1. Ta3SiGe4 [P-43m]: DFT (PBE) density 7.256 g/cc, average distance from each atom to its closest neighbor 2.477 Å, a-axis lattice constant 5.820 Å, average distance from the Ta site to its 4 nearest neighbors 2.551 Å
2. monoclinic Pt3Fe2Mn [P2/m]: DFT (PBE) density 14.52 g/cc, average distance from each atom to its closest neighbor 2.649 Å, a-axis lattice constant 4.641 Å, lattice constant b 2.781 Å, cell length c 6.671 Å, angle β between the conventional lattice vectors a and c 92.54 degrees
3. simple cubic Sn: DFT-LDA density 7.322 g/cc, average distance from each atom to its closest neighbor 2.997 Å, a-axis lattice constant 2.997 Å, average distance from the Sn site to its 6 nearest neighbors 2.997 Å; vs observed: Sn (white tin (β, body-centred tetragonal), I41/amd): density 7.3 g/cm³
4. Hf4TiB5 [Immm]: r2SCAN meta-GGA density 9.976 g/cc, average distance from each atom to its closest neighbor 2.362 Å, a-axis lattice constant 3.386 Å, lattice constant b 4.776 Å, cell length c 16.80 Å, average distance from the B site to its 6 nearest neighbors 2.386 Å
5. wurtzite HgSe [P63mc]: DFT (PBEsol) density 7.990 g/cc, average distance from each atom to its closest neighbor 2.660 Å, a-axis lattice constant 4.346 Å, cell length c 7.105 Å, average distance from the Se site to its 4 nearest neighbors 2.662 Å; vs observed: HgSe (tiemannite, F-43m): density 8.266 g/cm³
6. CdMnS2 [R-3m]: DFT (PBE) density 5.040 g/cc, average distance from each atom to its closest neighbor 2.639 Å, a-axis lattice constant 3.769 Å, cell length c 18.60 Å, average distance from the S site to its 6 nearest neighbors 2.673 Å
7. orthorhombic Ti3PbO8 [Cmmm]: DFT (PBEsol) density 5.908 g/cc, average distance from each atom to its closest neighbor 1.965 Å, a-axis lattice constant 6.620 Å, lattice constant b 6.627 Å, cell length c 6.135 Å, average distance from the Ti site to its 6 nearest neighbors 1.966 Å
8. Ag2ZnHgAs2S6 [P1]: r2SCAN meta-GGA density 5.208 g/cc, average distance from each atom to its closest neighbor 2.338 Å, a-axis lattice constant 6.491 Å, lattice constant b 6.508 Å, cell length c 7.753 Å, average distance from the Zn site to its 4 nearest neighbors 2.376 Å
9. monoclinic ordered Ga0.5Al0.5P [Cm]: DFT (PBEsol) density 3.247 g/cc, average distance from each atom to its closest neighbor 2.358 Å, a-axis lattice constant 14.30 Å, lattice constant b 3.849 Å, cell length c 6.659 Å, angle β between the conventional lattice vectors a and c 117.7 degrees
10. orthorhombic Ta2O5 [Cmmm]: PBE+D3(BJ) density 7.483 g/cc, average distance from each atom to its closest neighbor 1.943 Å, a-axis lattice constant 3.857 Å, lattice constant b 13.11 Å, cell length c 3.880 Å, average distance from the Ta site to its 5 nearest neighbors 1.956 Å; vs observed: Ta2O5 (phase not stated): density 8.2 g/cm³ (given as specific gravity)
11. Na3MgYSe4 [P-43m]: DFT (PBE) density 3.141 g/cc, average distance from each atom to its closest neighbor 2.756 Å, a-axis lattice constant 6.409 Å, average distance from the Mg site to its 4 nearest neighbors 2.741 Å
12. cubic Bi2Pt3Se2 [I213], -1% strain applied along the [110] axis: DFT (PBE) density 11.82 g/cc, average distance from each atom to its closest neighbor 2.569 Å, minimum first-shell distance around Pt 2.461 Å, d_max from Pt to its first coordination shell 2.466 Å, strain averaged over the two transverse directions 0.428 %